{"compound": "Th2ReAl3", "space_group": "P63/mmc", "system": "face: (1 0 0), rich: Al", "method": "r2SCAN+rVV10", "minimum surface energy among (100) terminations at the Al-rich end of the chemical potential range [J/m^2]": 1.54}
{"compound": "L12 ZrAl3", "space_group": "Pm-3m", "system": "face: (1 0 0), rich: Al", "method": "DFT-r2SCAN", "minimum surface energy among (100) terminations at the Al-rich end of the chemical potential range [J/m^2]": 1.19, "(100) work function (most stable termination, Al-rich limit) [eV]": 4.57}